scrutinyite-type SnO2(110) slab, slab thickness = 3.7 Å | MACE-MPA-0 (machine-learned potential) | surface energy per unit area 1.04 J/m^2
InMnF3 (space group Ama2), (100) surface, 4.1 Å film | r²SCAN+rVV10 (remark: not the ground state) | surface energy per unit area 0.35 J/m^2
HfZrPtAu (space group P4mm) | WC | density of electronic states g(E) within roughly 0.4 eV on either side of the Fermi level 0.727 states/eV per atom
Ca2ZrPd9 (space group P4/mmm), neutral palladium vacancy (V_{Pd}) (site 3 of 4), 24 atoms per supercell, pure elements as reference | DFT-PBEsol (remark: doubtful: the cell, or its vacuum, may be too small for this result) | defect formation energy 1.26 eV
KGeF3, slab cut parallel to the (100) plane, approximately 14 Å thick, indexed in the ordered unit cell, with Na on the outermost K sites | DFT-PBEsol | ionization potential (IP) 5.98 eV
L12 Fe3Pt, ruthenium incorporated on the platinum sublattice (Ru_{Pt}), substituted fraction x = 1/8 | AM05 | density of electronic states g(E) within roughly 0.4 eV on either side of the Fermi level 1.253 states/eV per atom | DOS spin polarization near EF -41.51 % | largest atomic spin magnetic moment 2.712 μB
AuAg2In(11-20) slab (space group P-3m1), slab thickness = 9.1 Å | DFT-r2SCAN | E_vac − EF 4.28 eV
Mg6Rh2Pt (space group P-3m1), Ir substituting for Pt, 1 in 4 | DFT-HSE06 | density of electronic states g(E) within roughly 0.4 eV on either side of the Fermi level 0.221 states/eV per atom
Ge7Si3C4 (space group Cm), neutral carbon vacancy (V_{C}) (site 3 of 4), periodic cell with 42 atoms | HISS | density of electronic states g(E) within roughly 0.4 eV on either side of the Fermi level 0.183 states/eV per atom
alpha-MnSO4 | PBEsol0 | largest atomic spin magnetic moment 4.616 μB [experimental value: ordered moment = 4.8 μB (orthorhombic, for Mn, 4.2 K)]
Ru3RhPt (space group P3m1) | TM (remark: doubtful: it includes the strain energy of another functional's geometry) | formation energy per atom 0.03 eV atom⁻¹
Zr6C5O (space group C2/m), boron incorporated on the carbon sublattice (B_{C}) (site 1 of 3), substituted fraction x = 1/20 | DFT-PBEsol | substitution energy E_sub 1.01 eV
NbW3S7Se (space group P3m1) | GFN1-xTB (tight binding) | density of electronic states g(E) within roughly 0.4 eV on either side of the Fermi level 0.320 states/eV per atom
FeB(100) slab (space group Cmcm), slab thickness = 8.5 Å | PBEsol+DMFT | calculated band gap Eg 0.00 eV [experimental value: bulk FeB (Pnma): band gap = 0 eV (a metal, no gap)]
Ca2Pt3Sb (space group R-3m), neutral Sb-on-Ca antisite, 24-atom cell, from the pure elements | DFT-PBEsol | defect formation energy 1.80 eV
MgCdZn2O4 (space group I-4), copper incorporated on the cadmium sublattice (Cu_{Cd}), substituted fraction x = 1/5 | DFT-HSE06 | calculated maximum gap around the Fermi energy 2.459 eV | calculated occupied-unoccupied gap 2.459 eV | cell spin magnetic moment 1 μB | largest atomic spin magnetic moment 0.776 μB